First-principles data

Within HSE06+D3, PtSSe (Cm) is found to have a unit-cell parameter a of 12.25 angstrom, a lattice constant b of 3.616 angstrom, a unit-cell edge length c of 8.200 angstrom, a crystallographic density Dx of 8.513 g/cm3, a mean nearest-neighbor separation of 2.409 angstrom and an interaxial angle β in the conventional cell of 99.57 degrees.

Within HSE06+D3(BJ), As(Se) (site 4 of 7) in ordered Hf0.4Zr0.6Se1.4Te0.6 (P1) (sublattice concentration 1/14) is found to have a mean density of states in a window of roughly ±0.4 eV centred on EF of 0.120 states/eV per atom.

Within PET-OMAD-S (machine-learned potential), neutral V(Ga) in ordered Sc3In0.5Ga0.5 (P4/mmm) (32-atom simulation cell, with respect to the elemental phases) is found to have an energy of formation of 3.4 eV.

Within PBEsol+DMFT, the (10-10) surface of CoIn (P6/mmm) (10.4 Å film) is found to have a maximum dynamically screened moment of a d shell in the paramagnetic state of 1.267 Bohr magnetons, a largest instantaneous d-shell magnetic moment of 1.679 Bohr magnetons and a quasiparticle mass enhancement of 2.770.

Ti2Pt2GaSb (I-42d) was studied in LAK, where its calculated Eg (direct) equals 0.994 eV.

The (100) face of Ba3Sr2Ca (Cmmm) (film 13.3 angstroms in thickness) was studied in GGA-PBEsol, where its work function φ equals 2.5 eV.

HfSi2 (P6222) was studied in HSE06, where its mean density of states in a window of roughly ±0.2 eV centred on EF equals 0.287 states/eV per atom.

Within AM05, TaCr2 (I4_1/amd) is found to have a mean density of states in a window of roughly ±0.4 eV centred on EF of 1.056 states/eV per atom.

Within GGA-PBEsol, the (100) face of MoCr3Rh4 (I4/mmm) (film 5.6 angstroms in thickness) (remark: not the ground state; doubtful) is found to have a mean density of states in a window of roughly ±0.2 eV centred on EF of 1.304 states/eV per atom, a spin polarisation of the electronic states near the Fermi level of 5.65 % and a largest on-site spin moment of 2.689 Bohr magnetons.

VCo8 (I4/mmm) was studied in MACE-MPA-0 (machine-learned potential), where its minimum optical phonon frequency ω_min at the Γ point (imaginary modes negative) equals 161.7 cm-1.

Within LDA, BaS2O (Aea2) (remark: doubtful: it includes the strain energy of another functional's geometry) is found to have a ΔEf of -1.2 eV atom⁻¹.

HfNb4MoN6 (R3) was studied in r2SCAN+SOC, where its mean density of states in a window of roughly ±0.4 eV centred on EF equals 0.181 states/eV per atom.

The (001) surface of LuSn2 (Cmcm) (8.5 Å film) was studied in r²SCAN, where its specific surface energy equals 0.9 J/m².

Within r²SCAN, Hf(Zr) (next to 6 Cu and 6 P) in Zr3Fe2Cu2P4 (P-3m1) (sublattice concentration 1/9) is found to have a mean density of states in a window of roughly ±0.4 eV centred on EF of 0.446 states/eV per atom.

Within LDA, Br(Se) (next to 3 In) in ordered In0.75Ga0.25Se0.5S0.5 (Pm) (x_Br = 12.5%) is found to have a calculated widest DOS gap near the Fermi level EF of 0.415 eV and a calculated energy gap between occupied and unoccupied states of 0.000 eV.

Sc(Mn) in L21 MnRu2Sb (sublattice concentration 1/8) was studied in r²SCAN, where its substitution energy equals -1.7 eV.

Neutral V(Si) (next to 6 Ni and 3 Pt) in Pt3Ni5GeSi3 (Pm) (24-atom simulation cell, with respect to the elemental phases) was studied in r²SCAN, where its energy of formation equals 2.3 eV.

Neutral V(Ru) in Y2RuPt3Ga4 (P-4m2) (40-atom simulation cell, with respect to the elemental phases) was studied in HSE06 (remark: doubtful: it includes the strain energy of another functional's geometry), where its energy of formation equals 0.5 eV.

GdNiAl4Ge2 (R-3m) was studied in GGA-PBEsol, where its mean density of states in a window of roughly ±0.4 eV centred on EF equals 0.282 states/eV per atom and its largest on-site spin moment equals 6.955 Bohr magnetons.

Ag(Mo) in TiTa2Mo6 (P-31m) (sublattice concentration 1/18) was studied in r²SCAN, where its substitution energy equals 2.3 eV.

A neutral Ag vacancy in ScPd9Ag2 (P4/mmm) (24-atom cell, from the pure elements) was studied in PET-OMat-S (machine-learned potential), where its energy of formation equals 1.4 eV.

Within r²SCAN, neutral V(W) (site 1 of 5) in W5MoIr5Cu (Pm) (24 atoms per supercell) is found to have an average outward breathing displacement of the defect's nearest neighbours of -0.021 angstrom and a greatest distance moved by any host atom of 0.114 angstrom.

Within r²SCAN, the (10-10) face of Rb2LiCrBr6 (P-3m1) (film 18.9 angstroms in thickness) is found to have a largest on-site spin moment of 2.959 Bohr magnetons.

Within GGA-PBEsol, the (10-10) surface of Hf3PtCu2Zn3 (P-62m) (11.8 Å film) is found to have a work function φ of 3.9 eV.

Within TPSS, SnSi2N4 (P21/m) is found to have a calculated electronic band gap of 2.3 eV.

Within GGA-PBEsol, Ti(Ag) in chalcopyrite AgAlS2 (sublattice concentration 1/10) is found to have a total spin moment per cell of 2.926 Bohr magnetons and a largest on-site spin moment of 1.613 Bohr magnetons.

S substituting for Se (site 3 of 3) in La6GeSe5 (C2/m) (1 in 15) was studied in GGA-PBEsol, where its substitution energy equals -0.3 eV.

Within HSE06, the (010) face of MgRhSi2 (Cmcm) (film 13.4 angstroms in thickness) is found to have a work function φ of 3.7 eV.

Within GGA-PBEsol, a film with its surfaces parallel to the (010) planes of Sc2Ni2Zn (thickness t ≈ 8 Å (ordered-cell indices), Ir substitution at the outermost Ni sites) is found to have a mean density of states in a window of roughly ±0.2 eV centred on EF of 0.685 states/eV per atom.

Sc2CuSe (Cmcm) was studied in HSE06, where its mean density of states in a window of roughly ±0.2 eV centred on EF equals 0.417 states/eV per atom.

Within PBEsol+DMFT, Co(Pt) in PdPtGe (I-4m2) (x_Co = 25%) is found to have a maximum dynamically screened moment of a d shell in the paramagnetic state of 0.170 Bohr magnetons and a largest instantaneous d-shell magnetic moment of 1.420 Bohr magnetons.

Within PET-OMat-S+D3(BJ) (machine-learned potential), I(Te) in kawazulite (Bi2Te2Se) (sublattice concentration 1/14) is found to have a substitution energy of -0.3 eV.